First-principles data

crystal  space group  method  calculated energy gap [eV]
vanadium trifluoride oxide  #36  HSE06  5.0
LuBaLiSe3  #63  HSE06  2.2
AlCuSi  #216  HSE06  0.0
AgGa2O6P  #15  HSE06  3.9
titanium(III) oxyfluoride  #59  r²SCAN+U+rVV10  1.2
YGd3O6  #36  HSE06  5.3
Bi2Pd8Te  #12  HSE06  0.0
FeSn3P6O24  #146  HSE06  1.0